First-principles data

1. GeSe2 with an amorphous structure, reaction Ge-Se + NH3 → Ge-NH2 + H-Se of one molecule with one Ge-Se bond, at one 2.4 Å bond picked for a low product, with the attacked Ge bonded to 4 Se, and the leaving Se to 1 Se and 1 Ge at an angle of 108° to the bond: PBE0-D3(BJ) on r2SCAN+rVV10 geometries (remark: a learned potential made the glass) calculated electronic gap of the cell at k = 0 before the gas molecule enters 2.25 eV, calculated Eg(Γ) of the cell in the reactant complex 2.24 eV, calculated Eg (supercell, Γ, product state) 2.25 eV
2. TiAl3 (I4/mmm), Y on Al's site, the lowest of the inequivalent sites, rich limits set by the pure elements or spontaneous vacancies, ignoring other compounds: optB86b-vdW on r2SCAN geometries (remark: not checked against measurements) solution energy of Y under Ti-rich conditions, relative to bulk Y 0.70 eV, solution energy of Y under Al-rich conditions, relative to bulk Y 1.24 eV